[mBEEF] tetragonal USbAs (P4/nmm) (remark: doubtful: the cells may be in different spin or electronic states, so their differences needn't come from the stated change): net spin moment = 0.57 Bohr magnetons per atom
[r2SCAN meta-GGA] monoclinic LiNbO₃ (lithium niobate) (Pm): a = 3.898 angstrom, b = 3.899 angstrom, lattice parameter c = 4.119 angstrom
[HSE06+D3] monoclinic ordered PtS₀.₅Se₁.₅ (Pm), sheet, 1 layer (remark: doubtful): electron affinity χ = 4.37 eV
[GGA-PBEsol] Mo2CSi (P-6m2), neutral H interstitial, 36-atom cell: DOS near EF (about ±0.4 eV) = 0.450 states/eV per atom
[HSEsol] NbVO5 (Pnma), Ge substituting for O (site 3 of 4), 1 in 20: calculated width of the largest electronic gap close to EF = 1.436 eV, calculated highest occupied to lowest unoccupied eigenvalue gap = 1.257 eV, total magnetic moment per cell = 2 μB
[r2SCAN meta-GGA] tetragonal Ir₈Pd (I4/mmm): calculated band gap = 0.00 eV
[DFT-LDA] (110) tetragonal V₄Cr₅ surface (I4/mmm), 6.1 Å film (remark: doubtful: it includes the strain energy of another functional's geometry): E_surf = 3.43 J/m²
[MS-B86bl] MgYNi2Ga2 (P-3m1): DOS near EF (about ±0.2 eV) = 0.604 states/eV per atom
[DFT-LDA] tetragonal ZrSe (I4₁md): reflectivity at 589 nm = 45.79 %, refractive index at 589 nm = 3.123, refractive index at 193 nm = 2.177, 193 nm extinction coefficient = 2.764
[GGA-PBEsol] YbPt2 (Fd-3m): DOS near EF (about ±0.4 eV) = 0.585 states/eV per atom
[GGA-PBEsol] hexagonal Ti₆CSb₂ (P6̄2m): DOS near EF (about ±0.4 eV) = 0.885 states/eV per atom
[GGA-PBEsol] La2Rh3Ge (P63/mmc), (10-10) surface, 14.6 Å film: E_surf = 1.41 J/m²
[HSE06 hybrid DFT] (010) orthorhombic SrPd₂Al surface (Pmmn), 6.9 Å film (remark: doubtful: it includes the strain energy of another functional's geometry): E_surf = 1.00 J/m²
[r2SCAN meta-GGA] (110) cubic MgHfCuZn surface (F4̄3m), 9.0 Å film: ⟨dNN⟩ = 2.674 angstrom, film thickness (nucleus to nucleus) = 7.073 angstrom, minimum atomic pair distance r_min = 2.600 angstrom
[GGA-PBEsol] hexagonal Mg₃Pt₃In₂ (P6₃/mcm): DOS near EF (about ±0.4 eV) = 0.362 states/eV per atom
[HSE06 hybrid DFT] rhombohedral NiCr₂TiO₆ (R3), neutral V_O center (site 1 of 2), 40-atom cell: calculated width of the largest electronic gap close to EF = 1.481 eV, calculated highest occupied to lowest unoccupied eigenvalue gap = 1.481 eV, total magnetic moment per cell = 16 μB, max. atomic spin moment ms = 2.758 μB
[PET-OMAD-S (machine-learned potential)] (110) tetragonal AgCu₄ surface (I4/mmm), 5.6 Å film: E_surf = 1.60 J/m²
[HSE06 hybrid DFT] monoclinic Hf₂Ti₃Si₄ (P2₁/c): formation enthalpy = -0.95 eV/atom
[HISS] Sc2ZnAl3 (P63/mmc), (10-10) surface, 9.2 Å film: workfunction = 3.53 eV
[r2SCAN meta-GGA] B2 cobalt aluminide (Pm3̄m): DOS near EF (about ±0.4 eV) = 0.463 states/eV per atom
[GGA-PBEsol] Ni₅Ge, (100) film, about 11 Å thick: DOS near EF (about ±0.2 eV) = 1.356 states/eV per atom, spin polarisation of the electronic states near the Fermi level = -42.97 %, max. atomic spin moment ms = 0.325 μB
[r²SCAN+rVV10] 2H-VS2 (P63/mmc), sheet, 2 layers: DOS near EF (about ±0.2 eV) = 0.153 states/eV per atom, spin polarisation of the electronic states near the Fermi level = -67.88 %, max. atomic spin moment ms = 1.016 μB
[r2SCAN meta-GGA] orthorhombic Hf₂ZrNi₄Ge₂Si₂ (Imm2): atomic volume = 14.3 Å³ per atom
[HSE06 hybrid DFT] orthorhombic CsPdCl₃ (Ibam): calculated width of the largest electronic gap close to EF = 3.179 eV, calculated highest occupied to lowest unoccupied eigenvalue gap = 3.179 eV